DFT results

As measured, ZnTe (phase not stated) has an ionisation energy of 5.76 eV (photothreshold). With HSE06@PBE, we obtain for a (11-20) slab of wurtzite zinc telluride (#186) (d_slab = 6.4 Å) an ionization potential of 5.94 eV.

With GGA-PBE, we obtain for a (100) slab of Al4N3F3 (#5) (d_slab = 12.3 Å) an ionization potential of 4.74 eV.